With PBE0-D3(BJ)//ωB97X-D3(BJ), we obtain for the gas-phase dissociation SnMe2(CF3) → SnMe(CF3) + CH3 (remark: not checked against measurements) a bond dissociation energy at 0 K of 1.64 eV.
Calculations on the gas-phase bond fission of VI$_{2}$ yielding VI + I with CCSD(T)//ωB97X-D3(BJ) (remark: not checked against measurements) yield a bond dissociation energy at 0 K of 3.42 eV.
With ωB97M-V//ωB97X-D3(BJ), we obtain for the gas-phase dissociation HfPhCl3 → HfPhCl2 + Cl (remark: not checked against measurements) a bond dissociation energy at 0 K of 5.39 eV.
With ωB97M-V//ωB97X-D3(BJ), we obtain for the gas-phase dissociation Si(O)Me → SiMe + O (remark: not checked against measurements) a bond dissociation energy at 0 K of 6.08 eV.